Crystal & System & Theory & Remark & Result \\
\hline
conversion of HCl + Si(OH)$_3$(OSiF(OH)$_2$) to SiFCl(OH)$_2$ + Si(OH)$_4$ in water & undissociated molecules at 1 mol/L in pure water, no explicit solvent & DLPNO-CCSD(T)/CBS//B3LYP-D4 plus ωB97M-V/SMD solvation & checked against only a few measurements & Gibbs free energy of reaction at 25 °C 21.2 kJ/mol \\
H$_2$O$_2$ + SiH(SiH$_3$)$_3$ reaction yielding SiH(OOH)(SiH$_3$)$_2$ + SiH$_4$ in water & undissociated molecules at 1 mol/L in pure water, no explicit solvent & PBE0-D3(BJ)/SMD//B3LYP-D4 & checked against only a few measurements & Gibbs free energy of reaction at 25 °C -23.1 kJ/mol \\
aqueous reaction HF + H8O13Si8 (SMILES O[Si]12O[SiH]3O[SiH]4O[SiH]5O[SiH](O3)O[SiH](O[SiH](O5)O[SiH](O4)O1)O2) → H7FO12Si8 (SMILES F[Si]12O[SiH]3O[SiH]4O[SiH]5O[SiH](O3)O[SiH](O[SiH](O5)O[SiH](O4)O1)O2) + H2O & undissociated molecules at 1 mol/L in pure water, no explicit solvent & r²SCAN-D4/SMD//B3LYP-D4 & checked against only a few measurements; the continuum hydrates HF too weakly & Gibbs free energy of reaction at 25 °C -30.3 kJ/mol \\
SiF$_3$(OSiH$_3$) + H$_2$O$_2$ reaction yielding SiF$_3$(OOH) + SiH$_3$(OH) in water & undissociated molecules at 1 mol/L in pure water, no explicit solvent & DLPNO-CCSD(T)/CBS//B3LYP-D4 plus ωB97M-V/SMD solvation & checked against only a few measurements & Gibbs free energy of reaction at 25 °C 43.8 kJ/mol \\
conversion of HF + Sn(OH)$_3$(OSnF(OH)$_2$) to SnF$_2$(OH)$_2$ + Sn(OH)$_4$ in water & undissociated molecules at 1 mol/L in pure water, no explicit solvent & PBE0-D3(BJ)/SMD//B3LYP-D4 & checked against only a few measurements; the continuum hydrates HF too weakly & Gibbs free energy of reaction at 25 °C -24.3 kJ/mol \\
H$_2$O + SiH$_3$Cl reaction yielding HCl + SiH$_3$(OH) in water & undissociated molecules at 1 mol/L in pure water, no explicit solvent & DLPNO-CCSD(T)/CBS//B3LYP-D4 plus ωB97M-V/SMD solvation & checked against only a few measurements & Gibbs free energy of reaction at 25 °C 6.6 kJ/mol \\
aqueous reaction HOOCCOOH + In(OH)2(OIn(OH)2(H2O))(H2O) → In(OH)2(OC(O)(C(O)(OH)))(H2O) + In(OH)3(H2O) & undissociated molecules at 1 mol/L in pure water, no explicit solvent & LC-ωPBE-D3(BJ)/SMD//B3LYP-D4 & checked against only a few measurements & Gibbs free energy of reaction at 25 °C -9.5 kJ/mol \\
conversion of HCl + Sn(OH)$_2$(CH$_3$)(OSn(OH)$_2$(CH$_3$)) to SnCl(OH)$_2$(CH$_3$) + Sn(OH)$_3$(CH$_3$) in water & undissociated molecules at 1 mol/L in pure water, no explicit solvent & DLPNO-CCSD(T)/CBS//B3LYP-D4 plus ωB97M-V/SMD solvation & checked against only a few measurements & Gibbs free energy of reaction at 25 °C -68.9 kJ/mol \\
the aqueous reaction H2O2 + H16OSi10 (SMILES O[SiH]1[SiH]2[SiH2][SiH]3[SiH2][SiH]([SiH2]2)[SiH2][SiH]1[SiH2]3) → H2O + H16O2Si10 (SMILES O[Si]1(O)[SiH]2[SiH2][SiH]3[SiH2][SiH]([SiH2]2)[SiH2][SiH]1[SiH2]3) & undissociated molecules at 1 mol/L in pure water, no explicit solvent & LC-ωPBE-D3(BJ)/SMD//B3LYP-D4 & checked against only a few measurements & Gibbs free energy of reaction at 25 °C -432.9 kJ/mol \\
the aqueous reaction SiF(NH2)3 + H3PO4 → NH3 + SiF(NH2)2(OP(O)(OH)2) & undissociated molecules at 1 mol/L in pure water, no explicit solvent & PBE0-D3(BJ)/SMD//B3LYP-D4 & checked against only a few measurements & Gibbs free energy of reaction at 25 °C -51.2 kJ/mol \\
aqueous conversion of H$_3$PO$_4$ and Si(OH)(SiH$_3$)$_3$ into H$_2$O and Si(SiH$_3$)$_3$(OP(O)(OH)$_2$) & undissociated molecules at 1 mol/L in pure water, no explicit solvent & ωB97M-V/SMD//B3LYP-D4 & checked against only a few measurements & Gibbs free energy of reaction at 25 °C 0.1 kJ/mol; electronic energy difference ΔE$_{el}$ (products minus reactants) -21.0 kJ/mol \\
H$_2$O$_2$ + SiH$_2$(OH)(SiH$_2$SiH$_3$) reaction yielding H$_2$O + SiH$_2$(OH)(OSiH$_2$SiH$_3$) in water & undissociated molecules at 1 mol/L in pure water, no explicit solvent & PBE0-D3(BJ)/SMD//B3LYP-D4 & checked against only a few measurements & Gibbs free energy of reaction at 25 °C -496.2 kJ/mol \\
H$_2$O + Te(GeH$_3$)(GeH$_2$OH) reaction yielding TeH(GeH$_3$) + GeH$_2$(OH)$_2$ in water & undissociated molecules at 1 mol/L in pure water, no explicit solvent & LC-ωPBE-D3(BJ)/SMD//B3LYP-D4 & checked against only a few measurements & Gibbs free energy of reaction at 25 °C 19.8 kJ/mol \\
the aqueous reaction H3PO4 + SiBr(SiH3)3 → HBr + Si(SiH3)3(OP(O)(OH)2) & undissociated molecules at 1 mol/L in pure water, no explicit solvent & LC-ωPBE-D3(BJ)/SMD//B3LYP-D4 & checked against only a few measurements & Gibbs free energy of reaction at 25 °C 25.0 kJ/mol \\
HF + SiF$_2$(OH)(OSiH$_3$) reaction yielding SiH$_3$(OH) + SiF$_3$(OH) in water & undissociated molecules at 1 mol/L in pure water, no explicit solvent & ωB97M-V/C-PCM//B3LYP-D4 & checked against only a few measurements & Gibbs free energy of reaction at 25 °C -15.3 kJ/mol \\
the aqueous reaction H2O + GeH2(SiH3)2 → H2 + GeH(OH)(SiH3)2 & undissociated molecules at 1 mol/L in pure water, no explicit solvent & ωB97M-V/C-PCM//B3LYP-D4 & checked against only a few measurements & Gibbs free energy of reaction at 25 °C 8.3 kJ/mol \\